Al2GeMgN4 in Pmn21, no. 31 | HSE06 | computed bandgap energy: 4.88 eV
AlFe3Tb2 in R-3m, no. 166 | r2SCAN | E_f: -0.13 eV/atom
As2GeSe4 in R-3m, no. 166, Zn_{i} center | r2SCAN+rVV10, against HSE06's band edges | energy separation between the deepest defect level and the nearest band edge: 0.35 eV
(112)-oriented AsRh2 surface in Pnma, no. 62 | r2SCAN | WF: 4.76 eV
Nd2ScSi2 in P4/mbm | r2SCAN | shear modulus of elasticity: 56 GPa | Young's modulus: 136 GPa
(10-11)-oriented Cu7Y2 surface in R-3m, no. 166 | r2SCAN | WF: 3.21 eV
KNa3Ga4Se6 in C2/m, (131) surface | r2SCAN+rVV10 | ionization potential: 4.69 eV
Hf4C3As in P63/mmc | r2SCAN | calculated density: 12.13 g/cc | E_hull (compound itself excluded from the hull): -1 meV per atom | cohesive energy of the solid: 7.50 eV/atom | electronic density of states at the Fermi level N(E_F): 0.20 per eV per atom
pyrochlore Ge2In2O7 | G₀W₀@r2SCAN, before the exciton | one-shot GW bandgap before subtracting the exciton binding energy: 3.44 eV
Ca16GaGe15O48 in P-1 | r2SCANh | calculated density: 5.17 g/cc | E_hull (compound itself excluded from the hull): 86 meV per atom
Fe3O8Zr in Immm, no. 71 | r2SCAN | compression modulus: 158 GPa
MoO12Sc6 in R-3, no. 148 | QSGW with the vertex | QP energy gap at the vertex-corrected QSGW level: 4.95 eV | vertex-corrected QSGW direct band gap: 5.05 eV